First-principles data

1. TiOF (titanium(III) oxyfluoride) (No. 10): r²SCAN+U mean electron effective mass 0.99 m_e
2. BaSbTe$_3$ (No. 19): r²SCAN+rVV10 mean electron effective mass 0.29 m_e
3. ordered Sb$_2$Se$_{2.25}$S$_{0.75}$ (No. 2): r²SCAN+rVV10 mean electron effective mass 0.43 m_e
4. Ba(ClO$_4$)$_2$·3H$_2$O (No. 176): DFT-r2SCAN mean electron effective mass 0.56 m_e
5. SrCuSbTe$_3$ (No. 11): r²SCAN+rVV10 mean electron effective mass 0.26 m_e
6. TiO$_2$ (titanium dioxide) (No. 12): DFT-r2SCAN mean electron effective mass 2.00 m_e; vs experimental value: TiO2 (anatase, I41/amd): electron mass 1 m_e (single crystal)
7. BaGdCuFeO$_5$ (No. 99): r²SCAN+U mean electron effective mass 0.99 m_e
8. FeClO$_2$ (No. 13): r²SCAN+U mean electron effective mass 2.40 m_e
9. HgTlAt (No. 129): r²SCAN+rVV10 mean electron effective mass 0.17 m_e
10. AgCdInSe$_3$ (No. 8): r²SCAN+rVV10 mean electron effective mass 0.07 m_e
11. Ba5Ru2O10 (P63/mmc): DFT-r2SCAN mean electron effective mass 3.70 m_e
12. K2Na2HgSb2 (R-3m): r²SCAN+rVV10 mean electron effective mass 0.36 m_e
13. NaTbSeS (No. 160): DFT-r2SCAN mean electron effective mass 0.53 m_e
14. K2Ag2PaSe4 (C2/m): r²SCAN+rVV10 mean electron effective mass 4.20 m_e
15. Pb2O(CO3) (P212121): DFT-r2SCAN mean electron effective mass 1.00 m_e
16. Rb$_3$Tl$_3$ZnF$_8$ (No. 166): DFT-r2SCAN mean electron effective mass 2.00 m_e